First-principles data

*CH₂CCHC → *CHCCHC + *H over Ru(0001) was studied in RPBE//rev-vdW-DF2, where its ETS − EIS, with the adsorbed reactant as initial state equals 0.51 eV. *MoOI₄ → *MoI₄ + *O over Mo(321) was studied in r2SCAN+rVV10//rev-vdW-DF2 (remark: the same calculation in rev-vdW-DF2 missed its lab check; only an estimate, as no saddle converged; further bonds break past the saddle), where its ETS − EIS, with the adsorbed reactant as initial state equals 0.13 eV and its TS energy vs. gas-phase reactant equals -9.18 eV. Within RPBE//rev-vdW-DF2, amidinate ligand transfer to the Rh(111) surface (AlH(Me-amd)* → AlH* + Me-amd*) (Me-amd: N,N'-dimethylacetamidinate) (remark: DFT didn't follow the whole path) is found to have an ETS − EIS, with the adsorbed reactant as initial state of 1.63 eV. Within r2SCAN+rVV10//rev-vdW-DF2, the decomposition of SiCl₂OH* to SiCl₂* + OH* on the Si-terminated (101̄1) facet of hexagonal-phase MoSi₂ (remark: the same calculation in rev-vdW-DF2 missed its lab check) is found to have an ETS − EIS, with the adsorbed reactant as initial state of 0.20 eV. Within rev-vdW-DF2, the reaction H2O2* → OOH* + H* on Ir(111) (remark: this method missed its lab check; further bonds break past the saddle) is found to have an ETS − EIS, with the adsorbed reactant as initial state of 0.55 eV and a TS energy vs. gas-phase reactant of -0.11 eV.